Calculated properties

| formula | case | method | remark | result |
|---|---|---|---|---|
| bare W(110) | Hf(NO3)4 adsorbed on a full inhibitor layer of acetic acid (bound by AcOH → C2H3O2* + ½ H2; 7.4 per nm²), less one molecule per cell,, 1.48 nm² cell | transition-state theory on rev-vdW-DF2//r2SCAN+rVV10 | not checked against measurements; the adsorbed precursor is ionized, so this holds only at about one per cell; with estimated vibrations | Arrhenius Ea for molecular desorption at 250 °C 0.93 eV; log10 of the molecular desorption rate constant in s⁻¹ at 150 °C 6.6; log10 of the molecular desorption rate constant in s⁻¹ at 250 °C 8.7; log10 of the molecular desorption rate constant in s⁻¹ at 350 °C 10.1 |
| amorphous Si₂N₂O with 1.7 × 10¹⁴ NH₂/cm², 3.4 × 10¹⁴ OH/cm² and 3.4 × 10¹⁴ NH/cm² | etch step (*NH)(*O)SiF2 + HF(g) + HF(g) → (*O)SiF3···*NH2 + HF(g) (HF adding across the Si-N back bond, with a second HF as the proton's relay; once the site has reacted with 1 HF), reactant geometry at the Si center: r(Si-F) = 1.58, 1.60 Å, r(Si-O) = 1.62 Å, r(Si-N) = 1.68 Å, in-plane cell area 1.18 nm² | r2SCAN+rVV10 | not checked against measurements; its edge-sharing tetrahedra may be unusually reactive; one patch of a glass that a learned potential made; one site of one small amorphous model; the surface is metastable, as it has a lower form | E_rxn (non-interacting products minus non-interacting reactants) -0.41 eV; final-state energy relative to the separated reactants (products still adsorbed) -1.07 eV; E_des of the gaseous product 0.66 eV |
| amorphous Al₂O₃ film surface with an areal OH density of 7.2/nm² | reaction O-H* + AlMe3 → O-AlMe2* + CH4 (AlMe3 = trimethylaluminium) at a full inhibitor layer of acetic acid (bound by AcOH + OH* → C2H3O2* + H2O; 5.4 per nm²), less one molecule per cell,, 1.11 nm² surface unit cell | ωB97M-V//r2SCAN+rVV10 | not checked against measurements; one patch of a glass that a learned potential made; the reference layer relaxed to a lower form; the slab has a lower form | ΔEr for forming the adsorbed products from the non-interacting reactants -2.30 eV; reaction energy to the fully separated products, referenced to the separated reactants -2.15 eV |
| diamond cubic silicon | (Nᵢ–Cᵢ) defect complex, charge -1, Cs symmetry, local vibrational mode: the 3rd highest of 6 | PBEsol at r2SCAN's lattice | - | harmonic frequency calculated in the 64-atom host supercell with one k-point 782 cm^-1 |